Computed values

Crystal, System, Method, Remark, Result
interstitial H in amorphous In-Si oxide (In:Si = 5:1), 155-atom sample no. 4, DD-PBE0, "a learned potential made the glass; the activation energy is too high, to judge by measurements on In-Ga-Zn oxides", long-range migration barrier from the deepest site (charge +1) 1.38 eV
interstitial H in amorphous Ga2O3, 180-atom sample no. 5, HISS, "a learned potential made the glass; the activation energy is too high, to judge by measurements", long-range migration barrier from the deepest site (charge +1) 1.43 eV
H_i in a-In-W-Zn-O (In:W:Zn = 3:1:2), mean over samples, DD-PBE0, "a learned potential made the glass; the activation energy is too high, to judge by measurements on In-Ga-Zn oxides", long-range migration barrier from the deepest site (charge +1) 1.28 eV
interstitial H in amorphous In-Si oxide (In:Si = 14:1), mean over samples, DFT-HSE06, "a learned potential made the glass; the activation energy is too high, to judge by measurements on In-Ga-Zn oxides", long-range migration barrier from the deepest site (charge +1) 1.28 eV
interstitial H in amorphous In-Ga-Zn oxide (In:Ga:Zn = 1:1:4), 156-atom sample no. 1, DFT-r2SCAN, "a learned potential made the glass; the activation energy is too high, to judge by measurements", long-range migration barrier from the deepest site (charge +1) 1.07 eV
interstitial H in amorphous In-Ga oxide (In:Ga = 1:2), 180-atom sample no. 2, DFT-r2SCAN, "a learned potential made the glass; the activation energy is too high, to judge by measurements", long-range migration barrier from the deepest site (charge +1) 1.15 eV
oxygen vacancy in low-density amorphous InGaZnO4 (4.75 g/cm³), 168-atom model no. 8, DFT-r2SCAN, a learned potential made the glass; not checked against measurements; corrected for the glass's own relaxation; a lower path may be missing, long-range migration barrier from the deepest site (charge +2) 1.36 eV
H_i in a-In-Hf-Zn-O (In:Hf:Zn = 3:1:2), 145-atom model no. 5, HSE06 (relaxed in HSE06), "a learned potential made the glass; the activation energy is too high, to judge by measurements on In-Ga-Zn oxides", long-range migration barrier from the deepest site (charge +1) 1.27 eV